Computed values

HSE06 gives Na2AgScCl6 in R-3 (remark: doubtful: it includes the strain energy of another functional's geometry) a mixing energy relative to Na₃ScCl₆ and Ag₃ScCl₆ in the R3̄ structure of 4.124 meV atom⁻¹.

PBEsol gives HgAg₂GeSe₂Te₂ in No. 42 (on the lattice of Ag2HgSnSe2Te2) a theoretical band gap E_g of 0.0 eV.

r²SCAN gives Ga₆RhLa in No. 123 a crystal density of 7.326 g/cm3, a mean distance to the closest neighbouring atom of 2.603 angstrom, a cell parameter a of 4.310 angstrom, a unit-cell edge length c of 8.056 angstrom and a mean distance between the rhodium site and the 8 closest atoms of 2.538 angstrom.

LDA predicts that Co₂ZrP₂ in No. 139 has an electronic density of states near the Fermi level (within about 0.2 eV) of 0.475 states/eV per atom, a DOS spin polarization near E_F of -8.59 % and a highest spin magnetic moment among all atomic sites of 0.509 μ_B.

r2SCAN+SOC predicts that HfRhCuAl in F-43m has a mean atomic volume of 15 A^3/atom.

MACE-MPA-0 (machine-learned potential) predicts that KScTe2 in P63/mmc (remark: without LO-TO splitting) has an ω_max(Γ) of 228 1/cm.

r²SCAN gives MgS in No. 156 a crystal density of 2.063 g/cm3, a mean distance to the closest neighbouring atom of 2.450 angstrom, a cell parameter a of 4.019 angstrom, a unit-cell edge length c of 19.46 angstrom and a mean distance between the sulfur site and the 4 closest atoms of 2.452 angstrom. As measured, MgS (cubic, Fm-3m) has a density of 2.68 g/cm³ (theoretical density).

r²SCAN predicts that PtWS₃Se in No. 8 (remark: doubtful: it includes the strain energy of another functional's geometry) has a heat of formation of -0.4 eV per atom.

r²SCAN gives Ti3WCu2 in P4/mmm a ρλ along the c-axis of 12.82 10⁻¹⁶ Ω m².

EAM (force field) gives W in Pm-3n (-0.5% uniaxial strain along [110]) a frequency of the lowest Γ-point optical mode (negative values denote imaginary frequencies) of 88.45 1/cm.

r²SCAN predicts that CoLuC₂ in No. 38 has an electronic density of states near the Fermi level (within about 0.4 eV) of 0.391 states/eV per atom and a maximum phonon frequency at Γ (simulation cell) of 1331 1/cm.

PBEsol gives GaSc₃O in No. 221 a mean atomic volume of 16 A^3/atom.